Computed values

compound  symmetry  system  theory  remark  result
amorphous Ga-Zn-O (Ga:Zn = 1:1) containing one interstitial O2 molecule  -  site next to a void, relaxing at q = 0 to triplet O2 with one O–Zn bond of 2.39 Å and no metal bond on the other O  r2SCAN  a learned potential made the glass; not checked against measurements, and a related check on crystals missed; one site in one model  (0/−2) transition level below the conduction band 0.83 eV; (0/−1) acceptor level below the conduction band 0.75 eV; (−1/−2) double acceptor level below the conduction band 0.90 eV
an adlayer of acac on Ni/Si-terminated NiSi(111)  -  1.16 nm² cell, acac: acetylacetonate  optB88-vdW//rev-vdW-DF2  not checked against measurements; the surface itself rearranges; a forced packing, past saturation  adlayer energy of formation normalized per adsorbate, 5.2 adsorbates per nm², reference gases CH4, H2O and H2 4.96 eV
H3PO4-induced Si–Si bond scission in the silicon model cluster Si(SiH3)(OH)2–SiH3 in the aqueous phase  -  3 extra explicit H2O, [etchant] = 1 M, direct route, no adduct  r²SCAN-D4/SMD//B3LYP-D4  this method missed its lab check; the change with temperature is unreliable  log10(k_Eyring/s⁻¹) per bond at 80 °C with 1 mol/L etchant -1.6; log10(k_Eyring/s⁻¹) per bond at 160 °C with 1 mol/L etchant -1.0
transfer of one fluorine atom from adsorbed Al(N(CH3)2)F2 to the Al/Ir-terminated IrAl(110) surface leaving adsorbed Al(N(CH3)2)F  -  -  optB88-vdW//rev-vdW-DF2  this method puts whole depositions too far uphill  Δ_rE for separately adsorbed species 0.75 eV
α-quartz SiO2  P3221  Zn_Si center, charge -1, spin 1/2, about C2 symmetry, nucleus: Si with 4 O at 1.59 to 1.63 Å, 1.59 Å from the atom with the most spin, mean of 2 alike  HSE06  the isotropic part lacks core polarization  isotropic hyperfine interaction with the ²⁹Si nucleus 8.13 MHz; axial component b of the ²⁹Si hyperfine tensor (A∥ = a + 2b) -0.73 MHz
Si  Fd-3m  ordered O-for-Si substitution (1 per 16 Si sites), Si15O, Imm2, net charge 0, tensile axis [111], other σ_ij = 0  RPBE  the cell distorts with no load, and only one orientation of that was followed  true tensile stress at 15% strain 14.4 GPa; true tensile stress at 17.5% strain 14.7 GPa; true tensile stress at 18.8% strain 14.5 GPa; true tensile stress at 20% strain 14.2 GPa
w-Ga0.75Sc0.25N:La with La at 4.17% of cation sites  -  stress-free, single Ga34Sc12La2N48 special quasirandom structure, lowest-barrier path found without constraints for polarization reversal in 48 formula units  r²SCAN+rVV10  -  transition-state cell volume normalised by the number of cation sites 25.23 Å³; ratio of lattice constants c/a at the transition state 1.597; computed E_gap (at the transition state) 2.36 eV
amorphous HfO2 with 6.7 OH per nm²  -  reaction AlMe3 → AlMe2* + Me* (AlMe3 = trimethylaluminium), 1.19 nm² cell, gas at 10 Pa  transition-state theory on optB88-vdW//r²SCAN+rVV10  r2SCAN+rVV10 missed its lab check on sticking probabilities; one patch of a glass that a learned potential made; the product can fall back, so it assumes a further step that takes 1 s; with estimated vibrations  base-10 logarithm of the per-site net rate in s⁻¹ at 150 °C, assuming no competing reactions 0.4; base-10 logarithm of the per-site net rate in s⁻¹ at 250 °C, assuming no competing reactions -0.4; base-10 logarithm of the per-site net rate in s⁻¹ at 350 °C, assuming no competing reactions -2.7; base-10 logarithm of the per-site net rate in s⁻¹ at 450 °C, assuming no competing reactions -4.4
cleavage of hydrogen from surface-bound SiHBr2, with SiBr2 and H both staying adsorbed, on tetragonal MoSi2(112) terminated by silicon  -  -  RPBE//rev-vdW-DF2  not checked against measurements  Δ_rE for separately adsorbed species -0.12 eV
gaseous Sb(iPr)3  -  -  PBE0-D3(BJ)  -  Sb-C bond length (central atom to ligand) 2.191 angstrom; partial charge on the central Sb from IAO population analysis 0.62 e; Bader partial charge on the Sb centre 0.98 e
Mo(110) (clean surface)  -  surface Mo atom (bonded to 10 Mo, and to F of the adsorbate; level with the adsorbate-free surface's top heavy atom; one of 3 alike) beside reacted CF2 (split into CF (on Mo) and F (on Mo)), coverage 0.89 × 10¹⁴ cm⁻²  r²SCAN+rVV10  other products may be lower  length of the shortest molybdenum–molybdenum bond 2.67 angstrom; length of the longest molybdenum–molybdenum bond 3.18 angstrom; bond length between surface Mo and adsorbate F 2.29 angstrom
a-InGaZnO (In:Ga:Zn = 1:1:2)  -  O atom (bonded to 1 In, 1 Ga and 2 Zn; 3.06 Å from the defect) at an O vacancy (charge 0; the missing O was bonded to 2 In and 2 Zn; nearest metals Zn at 1.7 Å, In at 2.2 Å, In at 2.6 Å, Zn at 3.0 Å and Ga at 3.1 Å)  LAK on r²SCAN geometries  such values missed their lab check; a learned potential made the glass  ¹⁷O quadrupole coupling C_Q (eQV_zz/h) 3.58 MHz